Q: What does HSE06 give for a N-on-C substitution next to an O-on-C substitution in 4H-CSi (energetically preferred configuration in each charge state) (remark: not checked against measurements)?
A: The E_f(strained) − E_f(unstrained) for q = +1 at EF = E_VBM, hydrostatic ΔV/V0 = -1.5% is 14 meV, the E_f(strained) − E_f(unstrained) for q = +1 at EF = E_VBM, hydrostatic ΔV/V0 = +1.5% is -17 meV, the change in defect formation energy at -2% biaxial strain in the (001) plane for charge state +1, with the Fermi level at the VBM is 97 meV, the change in defect formation energy at +2% biaxial strain in the (001) plane for charge state +1, with the Fermi level at the VBM is -40 meV, the ΔE_form (-1% strain, uniaxial stress ∥ [100], q = +1, EF at VBM, most stable orientation) is -23 meV and the ΔE_form (+1% strain, uniaxial stress ∥ [100], q = +1, EF at VBM, most stable orientation) is -146 meV.